| compound | symmetry | case | functional | calculated band gap [eV] |
|---|---|---|---|---|
| tetragonal Ta₂Cr | I4/mmm, no. 139 | uniaxial strain ∥ [110]: +1%, transverse dimensions constant | DFT-r2SCAN | 0.00 |
| spinel CdIn₂O₄ | - | at a pressure of 12 GPa | DFT-HSE06 | 2.86 |
| orthorhombic Sr₂CaBi₂ | Cmc2₁, no. 36 | - | TASK | 1.35 |
| WHf2SSe5 | Cm | on the lattice of VHf2SSe5 | HSE06+D3(BJ) | 0.00 |
| orthorhombic Sr₂PdPt₅Al₄ | Cmmm, no. 65 | - | DFT-HSE06 | 0.00 |
| cubic Ta₆GeSb | Pm3̄, no. 200 | - | optB88-vdW | 0.00 |
| Sn2GeSi | R-3m | +1.2% biaxial strain in the (11-20) plane | DFT-r2SCAN | 0.00 |
| HfAu4Zn | C2/m | - | DFT-HSE06 | 0.00 |
| tetragonal VAu₄ | I4/m, no. 87 | ↑↑↓ spin order | DFT (LDA) | 0.00 |
| GeBi₂Se₄ | - | isolated sheet | LDA (VWN) | 0.00 |
| trigonal CdZnO₂ | P3m1, no. 156 | uniaxial [11̄00] strain of -0.5% | DFT-HSE06 | 1.28 |
| monoclinic KCN | Cc, no. 9 | - | DFT-HSE06 | 6.98 |